Q: What does MACE-MPA-0 (machine-learned potential) give for ZrWN (zirconium tungsten nitride) (P31m, trigonal) (remark: without LO-TO splitting)?
A: The top optical phonon is 418 cm-1.

Task: estimate the DFT-HSE06 result for NaZnSb (sodium zinc antimonide) (P6<sub>3</sub>/mmc, hexagonal).
Answer: mean electron mass 0.10 m_e

Task: estimate the HSEsol result for Rb<sub>2</sub>ZrCl<sub>6</sub> (rubidium zirconium chloride) (R-3, rhombohedral).
Answer: calculated smallest direct gap 4.788 eV

Task: estimate the DFT-r2SCAN result for CaMgSe2 (R3m) (remark: without LO-TO splitting).
Answer: top optical phonon 310 cm-1

Task: estimate the SevenNet-l3i5 (machine-learned potential) result for CaBi2S3O (Cm).
Answer: lowest optical phonon at the zone centre (negative if imaginary) -43.08 cm⁻¹

Q: What does DFT (LDA) give for ordered Cd<sub>0.75</sub>Hg<sub>0.25</sub>Se<sub>0.75</sub>Te<sub>0.25</sub> (Cm, monoclinic)?
A: The volume is 28.4 Å³/atom.

Task: estimate the DFT-PBEsol result for ordered Pt<sub>4</sub>CuZn<sub>0.5</sub>Hg<sub>0.5</sub> (I4/mmm, tetragonal).
Answer: energy of formation -0.12 eV/atom

Task: estimate the DFT-PBEsol result for Ba₄Mg₂CuAuSn₄ (Imm2).
Answer: lowest optical phonon at the zone centre (negative if imaginary) 40.88 cm⁻¹

Q: What does DFT-r2SCAN give for ordered In<sub>0.25</sub>Ga<sub>0.625</sub>Al<sub>0.125</sub>P (P3m1, trigonal)?
A: The energy of formation is -0.48 eV/atom.

Q: What does DFT-r2SCAN give for LuInNb<sub>2</sub>O<sub>8</sub> (lutetium indium niobium oxide) (Cm, monoclinic)?
A: The hole mass (harmonic mean over directions) is 3.297 m_e.

Q: What does DFT-r2SCAN give for ScO<sub>2</sub> (scandium oxide) (C2/m, monoclinic) (uniaxial [100] strain of +3%, laterally clamped)?
A: The lowest optical phonon at the zone centre (negative if imaginary) is 196.1 cm⁻¹.

Task: estimate the DFT-HSE06 result for Ag<sub>2</sub>Y<sub>2</sub>Sr<sub>3</sub>O<sub>5</sub>Se<sub>2</sub> (I4/mmm, tetragonal).
Answer: calculated smallest direct gap 2.126 eV

Task: estimate the r2SCAN-L result for Sr<sub>2</sub>LiNTe (P4/mmm, tetragonal) (remark: doubtful: the gap is so narrow that the bands may be inverted).
Answer: mean electron mass 0.21 m_e

Task: estimate the DFT-HSE06 result for Mg2Hg2S3Se (P3m1) (on the lattice of Mg2Cd2S3Se).
Answer: lowest optical phonon at the zone centre (negative if imaginary) 23.41 cm⁻¹

Q: What does HSE12s give for the Nb-Cr compound Nb<sub>6</sub>Cr (C2/m, monoclinic) (-0.5% strain applied along the [100] axis)?
A: The volume is 17.0 Å³/atom.

Q: What does SevenNet-l3i5+D3(BJ) (machine-learned potential) give for La3BiS3 (C2/m)?
A: The lowest optical phonon at the zone centre (negative if imaginary) is 21.13 cm⁻¹.

Task: estimate the DFT-PBEsol result for AlLaPAs (R3m, rhombohedral).
Answer: energy of formation -0.62 eV/atom

Task: estimate the r2SCAN+D3(BJ)-ATM result for K<sub>2</sub>ScF<sub>5</sub> (potassium scandium fluoride) (P4/mmm, tetragonal).
Answer: volume 18.2 Å³/atom

Task: estimate the DFT-r2SCAN result for Heusler SnCo<sub>2</sub>Mn (under biaxial strain of -1.5% in the (001) plane) (remark: without LO-TO splitting).
Answer: top optical phonon 256 cm-1

Task: estimate the DFT-PBEsol result for the Mo-Cu compound MoCu<sub>3</sub> (Pm-3m, cubic) (remark: not the ground state).
Answer: net moment 0.35 μB/atom

Task: estimate the HISS result for Ti2Rh4SiGe (Cmmm) (+1.5% biaxial strain in the (001) plane).
Answer: calculated band gap 0.00 eV

Task: estimate the DFT-PBEsol result for LiZrRuP (F-43m) (remark: doubtful).
Answer: mean electron mass 0.43 m_e

Task: estimate the r2SCAN+D4 result for ordered SiTe<sub>1.5</sub>S<sub>0.5</sub> (Cm, monoclinic) (remark: doubtful: the cell and its end members may not have kept one structure).
Answer: energy of mixing from SiS2 and SiTe2 in the Ibam structure 25.33 meV/atom

Task: estimate the TASK result for M'-type TaGdO<sub>4</sub>.
Answer: largest spin moment on one atom 6.749 μB